First-principles data

Formula	System	Functional	Remark	Stable charge with the Fermi level at the VBM of amorphous HfO2 [e]	Stable charge with the Fermi level at the CBM of amorphous HfO2 [e]
near-interface oxygen vacancy in a-HfO2/a-Al2O3	0.1 Å deep in the a-Al2O3 layer measured from interface 1, bonded to 1 Al and 2 Hf	TASK	one site in one model; shallow levels aren't counted; the defect moves or rebonds away from this site; a lower structure may be missing	2	-2
oxygen interstitial close to the amorphous HfO2/amorphous SiO2 interface	on the amorphous HfO2 side of interface 1 at 1.3 Å, 3 Hf neighbours in the +1 state and 1 Hf + 1 Si in the -2 state	TASK	one site in one model; shallow levels aren't counted; includes a wider rearrangement of the stack; the defect moves or rebonds away from this site; its depth differs with its charge	0.00	-2